DFT results

crystal, space group, case, measured, functional, remark, result
SiO₂, "I4̄, no. 82", -, "SiO2 (alpha quartz, P3121): formation enthalpy = -910.94 kJ/mol", SevenNet-0 (machine-learned potential), -, formation energy per atom -2.84 eV per atom
Na2NiO2, P-3m1, "neutral Na-on-Ni antisite, 35-atom cell", -, DFT (PBEsol), -, "avg. 1NN radial relaxation around the defect (+ outward, − inward) 0.230 angstrom; largest host-atom relaxation distance 0.233 angstrom"
thortveitite (Sc₂Si₂O₇), -, "(110) face, 10.2 Å thick layer", -, DFT (PBE), -, ionization potential 7.30 eV
AlNaSSe(112̄0) surface, "R3m, no. 160", 9.0 Å thick layer, -, DFT-LDA, -, ionization potential 5.00 eV
MoWC(112̄0) surface, "P3m1, no. 156", 4.6 Å thick layer, -, DFT (PBE), doubtful: it includes the strain energy of another functional's geometry, surface energy γ 3.15 J m-2
Cs2BiSbO4, C2, -, -, DFT (PBEsol), doubtful: it includes the strain energy of another functional's geometry, formation energy per atom -1.48 eV per atom
Al₂In₃P₃As₂, "Cm, no. 8", "neutral P-on-In antisite defect (P_In) (site 2 of 3), relative to the pure elements, supercell of 30 atoms", -, PET-OMAD-S+D3(BJ) (machine-learned potential), -, defect formation energy 1.89 eV
1T-CrTe₂, "P3̄m1, no. 164", "nanosheet, number of layers: 2", -, rev-vdW-DF2, -, average nearest-neighbor distance 2.684 angstrom; separation of the outermost nuclei along the surface normal 9.296 angstrom; average layer-to-layer distance 6.115 angstrom
MoGeSi, "Cmmm, no. 65", -, -, MACE-MPA-0 (machine-learned potential), -, bulk modulus K 185 GPa
ferroelectric TaLiO₃, "R3c, no. 161", -, "formation enthalpy = -1419.2 kJ/mol (hexagonal, 298 K)", DFT (PBE), doubtful: it includes the strain energy of another functional's geometry, formation energy per atom -2.71 eV per atom
Al₂NiTa(100) surface, "I4̄m2, no. 119", 3.7 Å thick layer, -, DFT-LDA, -, E_vac − E_F 4.20 eV
inverse Heusler RuMn₂Si(110) surface, -, 4.1 Å thick layer, -, PET-OMat-S (machine-learned potential), -, surface energy γ 2.22 J m-2